DFT results

Q: What does r²SCAN+rVV10+SOC give for Hf2Ti2SnS10 in C2/m?
A: The hole eff. mass (directional harmonic avg.) is 0.734 m₀.

Q: What does MS1 give for In6TaVO8 in Pmm2?
A: The hole eff. mass (directional harmonic avg.) is 0.492 m₀.

Q: What does TASK give for Rb2TiBr2Cl4 in I4/mmm (remark: doubtful)?
A: The hole eff. mass (directional harmonic avg.) is 1.735 m₀.

Q: What does DFT-r2SCAN give for CsInBiH in P3m1 (remark: doubtful: the gap is so narrow that the bands may be inverted)?
A: The hole eff. mass (directional harmonic avg.) is 0.057 m₀.

Task: estimate the DFT (LDA) result for chalcostibite CuSbS2 in Pnma.
Answer: hole eff. mass (directional harmonic avg.) 3.126 m₀

Task: estimate the DFT-PBEsol result for K3NbO2SeS in Cm.
Answer: hole eff. mass (directional harmonic avg.) 1.793 m₀, modulus of rigidity (Hill average) 8.39 GPa, E_Hill 21.27 GPa, highest zone-center phonon frequency of the computed cell 825.3 1/cm, Voigt-Reuss-Hill Poisson ratio ν_VRH 0.268 and longitudinal sound velocity vl (polycrystalline) 3.168 km/s

Task: estimate the MS2 result for ordered AlAs0.4Sb0.6 in Cm.
Answer: hole eff. mass (directional harmonic avg.) 0.258 m₀

Task: estimate the DFT-HSE06 result for MgBeSi2AsP3 in P1.
Answer: hole eff. mass (directional harmonic avg.) 0.353 m₀ and energy of mixing ΔE_mix (reference states: MgBeSi2As4 and MgBeSi2P4, both in space group I-4) 3.377 meV/atom

Q: What does r²SCAN+rVV10 give for GeSbSe in C2/m (remark: doubtful: the gap is so narrow that the bands may be inverted)?
A: The hole eff. mass (directional harmonic avg.) is 0.230 m₀.

Task: estimate the r²SCAN+rVV10 result for MgPb2S2Se in P-3m1.
Answer: hole eff. mass (directional harmonic avg.) 0.251 m₀

Q: What does DFT-r2SCAN give for LiNaPb2Br6 in R3?
A: The hole eff. mass (directional harmonic avg.) is 1.174 m₀.

Task: estimate the DFT (LDA) result for Pb2CdO2BrCl in P-1.
Answer: hole eff. mass (directional harmonic avg.) 1.151 m₀

Q: What does DFT-PBEsol give for Ra4Mg4Sb3PH4 in P3m1?
A: The hole eff. mass (directional harmonic avg.) is 0.642 m₀ and the energy of mixing ΔE_mix (reference states: RaMgPH and RaMgSbH, both in space group P3m1) is 5.316 meV/atom.

Task: estimate the DFT-r2SCAN result for a two-dimensional crystal of Mo2S2SeTe in Pm (1L) (remark: doubtful).
Answer: hole eff. mass (directional harmonic avg.) 0.649 m₀

Q: What does DFT-r2SCAN give for Pb6Se3STe2 in C2 (remark: doubtful)?
A: The hole eff. mass (directional harmonic avg.) is 0.130 m₀.

Q: What does DFT (LDA) give for KAg3ZrSe4 in P-43m?
A: The hole eff. mass (directional harmonic avg.) is 0.641 m₀.